PBEsol run on CdI2O6 (No. 1) finished: net magnetization = 0.00 μB/atom
r2SCAN+rVV10 run on InPt2Rb4 (No. 166) finished: mean atomic volume = 39.6 A^3/atom